DFT results

Crystal & Space group & Case & Method & Result \\
\hline
MoWN$_{2}$ & Pmm2 & -2% biaxial strain in the (100) plane & LDA (VWN) & density of states within about 0.2 eV of the Fermi level 0.518 states/eV per atom \\
NiRu$_{2}$CoSi$_{4}$ & Pm & - & MS2 & density of states within about 0.2 eV of the Fermi level 0.204 states/eV per atom; spin polarisation near the Fermi level 25.69 %; largest spin moment on one atom 0.572 μB \\
Cr$_{2}$NbSi$_{6}$ & C222 & - & PBEsol & density of states within about 0.2 eV of the Fermi level 0.436 states/eV per atom \\
Sn$_{4}$SiGe$_{5}$ & Imm2 & +3% biaxial strain in the (001) plane, other dimensions held & r2SCAN & density of states within about 0.2 eV of the Fermi level 0.064 states/eV per atom; energy relative to the unstrained cell 18.91 meV/atom; mean in-plane stress, positive in tension 3.454 GPa \\